{"compound": "rhombohedral Cr5Ga2C3", "space_group": "R-3m, No. 166", "system": "P = 8 GPa", "method": "PBEsol", "theoretical bandgap energy [eV]": 0.00}
{"compound": "tetragonal CoNi4", "space_group": "I4/mmm, No. 139", "method": "HSE06", "theoretical bandgap energy [eV]": 0.00}
{"compound": "FeNi5As", "space_group": "P4/mmm", "method": "PBEsol+DMFT", "theoretical bandgap energy [eV]": 0.00}
{"compound": "tetragonal Fe7Pd9", "space_group": "I4/mmm, No. 139", "method": "HISS", "remark": "not the ground state", "theoretical bandgap energy [eV]": 0.00}